At the r2SCAN level, Cu3MoTi4 [P4/mmm, No. 123] shows a unit-cell parameter a of 3.134 Å, a cell parameter along the c axis of 12.07 Å, a ρ of 6.698 g/cm3, a mean nearest-neighbor separation of 2.674 Å, a shortest Cu–neighbor distance in the first coordination shell of 2.663 Å and a longest center-to-vertex distance in the Cu coordination polyhedron of 3.134 Å.